HSE06 on r2SCAN geometries run on amorphous InGaZnO4, Zn atom (bonded to 3 O; to 4 O without the defect; 1.99 Å from the defect) at an O vacancy (charge 0; the missing O was bonded to 2 Ga and 1 Zn; nearest metals Ga at 1.6 Å, Ga at 1.6 Å, Zn at 2.0 Å, Zn at 3.8 Å and In at 3.8 Å) (remark: such values missed their lab check; a learned potential made the glass) finished: nuclear quadrupole coupling constant C_Q of ⁶⁷Zn = -38.5 MHz